compound; space group; functional; result
Mn3RhPt4; Cmmm; r2SCAN; "N_3d(EF) of Mn in states/(eV·Mn atom) 0.26; N_4d(EF) of Rh in states/(eV·Rh atom) 1.29; N_5d(EF) of Pt in states/(eV·Pt atom) 0.47"
Tl3U2NpTe6; #12; r2SCAN+rVV10; "hole effective mass along the b axis 0.42 m₀; a-axis hole effective mass 0.56 m₀"
Sc2Ru5SnB2; #127; r2SCAN; resistivity–mean free path product along the worst axis 23.4 ×10⁻¹⁶ Ω m²
Ba2MnP2; Ibam; r2SCAN+rVV10; "energy above the convex hull 2 meV/atom; E_coh per atom 4.16 eV/atom; theoretical density 4.59 g/cm³"